The band of the bend of OH bonded to Ga and In (one mode per cell) at the reacting site before the step O-H* + O-Si(SiCl3)Cl2* → (O)2Si(SiCl3)Cl* + HCl (earlier: Si2Cl6 binds at O-H and loses Cl as HCl; SiCl3 = trichlorosilyl) on amorphous InGaZnO4 with 6.9 OH per nm² (1.2 nm² cell) was studied in rev-vdW-DF2 (remark: not checked against measurements; one small patch, and a learned potential made the glass), where its infrared intensity I$_{⊥}$ (per cell, field perpendicular to the surface plane) equals 1.2 km/mol.